{"formula": "alpha-quartz SiO2", "case": "Si-site Pt (PtSi), overall spin moment 1 μB when the defect charge is +1, 2 μB when it is 0", "xc": "DD-r2SCAN", "remark": "the spin is unsure; such barriers missed their lab check, and real ones can be far lower", "Eb (Marcus), hole capture, q = 0 [eV]": 0.32}
{"formula": "m-HfO2", "case": "defect pair of an interstitial H atom and O-site C (H_i–C_O), O site in a shell of 4 Hf, mean radius 2.20 Å, charge states 0 and -1 with net moments of 1 μB and 0 μB respectively, the 0 state being metastable", "xc": "r2SCAN", "remark": "one charge is never the lowest (negative U); the host also self-traps holes; such barriers missed their lab check, and real ones can be far lower", "Eb (Marcus), hole capture, q = -1 [eV]": 0.22}
{"formula": "β-Si3N4", "case": "interstitial C atom (C_i), N↑ − N↓ equivalent to 1 μB at q = -1 and 0 μB at q = -2, higher-lying local minimum at q = -1", "xc": "DD-r2SCAN", "remark": "such barriers missed their lab check, and real ones can be far lower", "Eb (Marcus), hole capture, q = -2 [eV]": 0.85}
{"formula": "4H-SiC", "sg": "P63mc", "case": "Pd on Si's site, on the hexagonal site of Si, net spin 3 μB at charge -1 and 2 μB at charge -2", "xc": "r2SCAN", "remark": "such barriers missed their lab check, and real ones can be far lower", "Marcus electron-capture barrier, q = -1 [eV]": 0.02}
{"formula": "wurtzite GaN", "sg": "No. 186", "case": "Ga-site Au (AuGa), overall spin moment 2 μB when the defect charge is 0, 1 μB when it is -1", "xc": "r2SCAN", "remark": "such barriers missed their lab check, and real ones can be far lower", "Marcus electron-capture barrier, q = 0 [eV]": 0.42, "Eb (Marcus), hole capture, q = -1 [eV]": 0.34}
{"formula": "monoclinic ZrO2", "sg": "P21/c", "case": "S on O's site, on the O site with 3 Zr neighbours at a mean 2.09 Å, net spin 1 μB at charge +1 and 0 μB at charge 0", "xc": "HISS", "remark": "it has rearranged away from the named sites; one charge is never the lowest (negative U); such barriers missed their lab check, and real ones can be far lower", "Marcus electron-capture barrier, q = +1 [eV]": 1.36}
{"formula": "wurtzite AlN", "sg": "P63mc", "case": "Si on N's site, net spin 2 μB at charge +3 and 3 μB at charge +2", "xc": "r2SCAN", "remark": "one charge is never the lowest (negative U); the spin is unsure; a lower electronic state was found; one vibration describes it poorly; such barriers missed their lab check, and real ones can be far lower", "Marcus electron-capture barrier, q = +3 [eV]": 0.79, "hole capture barrier Eb (classical, CCD, initial charge state q = +2) [eV]": 0.20, "Eb (Marcus), hole capture, q = +2 [eV]": 0.14}
{"formula": "Si-I", "case": "interstitial Zr atom (Zr_i), overall spin moment 3 μB when the defect charge is +1, 2 μB when it is 0", "xc": "DD-r2SCAN", "remark": "the spin is unsure; such barriers missed their lab check, and real ones can be far lower", "Marcus electron-capture barrier, q = +1 [eV]": 0.30, "hole capture barrier Eb (classical, CCD, initial charge state q = 0) [eV]": 2.30}
{"formula": "β-Ga2O3", "sg": "C2/m", "case": "Cu on Ga's site, on the Ga site with 6 O neighbours at a mean 2.00 Å, net spin 3 μB at charge +1 and 2 μB at charge 0", "xc": "DD-r2SCAN", "remark": "the carrier changes its orbital on the way; the host also self-traps holes; such barriers missed their lab check, and real ones can be far lower", "Eb (Marcus), hole capture, q = 0 [eV]": 0.01}
{"formula": "zinc-blende SiGe", "sg": "F-43m", "case": "B on Ge's site next to a vacancy of Si, an ordered alloy, net spin 2 μB at charge -1 and 1 μB at charge -2", "xc": "HISS", "remark": "the spin is unsure; the pair isn't bound at some charges; such barriers missed their lab check, and real ones can be far lower", "Marcus electron-capture barrier, q = -1 [eV]": 0.00, "Eb (Marcus), hole capture, q = -2 [eV]": 1.35}
{"formula": "α-Al2O3", "case": "interstitial Au atom (Au_i), N↑ − N↓ equivalent to 0 μB at q = +1 and 1 μB at q = 0, higher-lying local minimum at q = +1", "xc": "HISS", "remark": "one charge is never the lowest (negative U); such barriers missed their lab check, and real ones can be far lower", "Marcus electron-capture barrier, q = +1 [eV]": 0.34}
{"formula": "InGaZnO4", "sg": "No. 10", "case": "O-site P (PO), cation-ordered structure, O site coordinated by 3 In + 1 Zn, average distance 2.12 Å, total magnetic moment 0 μB for q = +7 and 1 μB for q = +6, metastable configuration for q = +7", "xc": "DD-r2SCAN", "remark": "it has rearranged away from the named sites; one charge is never the lowest (negative U); an unsure charge correction; one vibration describes it poorly; from an extrapolated curve; such barriers missed their lab check, and real ones can be far lower", "Marcus electron-capture barrier, q = +7 [eV]": 0.30, "Eb (Marcus), hole capture, q = +6 [eV]": 0.02}
{"formula": "rock-salt MgO", "case": "O-site P (PO), overall spin moment 0 μB when the defect charge is +5, 1 μB when it is +4", "xc": "DD-r2SCAN", "remark": "it has rearranged away from the named sites; one charge is never the lowest (negative U); an unsure charge correction; the carrier changes its orbital on the way; one vibration describes it poorly; such barriers missed their lab check, and real ones can be far lower", "Marcus electron-capture barrier, q = +5 [eV]": 0.58, "hole capture barrier Eb (classical, CCD, initial charge state q = +4) [eV]": 0.04, "Eb (Marcus), hole capture, q = +4 [eV]": 0.01}
{"formula": "wurtzite ZnO", "sg": "P63mc", "case": "vacancy of O, net spin 1 μB at charge +1 and 0 μB at charge 0", "xc": "HSE06", "remark": "one charge is never the lowest (negative U); such barriers missed their lab check, and real ones can be far lower", "Marcus electron-capture barrier, q = +1 [eV]": 0.00, "hole capture barrier Eb (classical, CCD, initial charge state q = 0) [eV]": 0.03, "Eb (Marcus), hole capture, q = 0 [eV]": 0.02}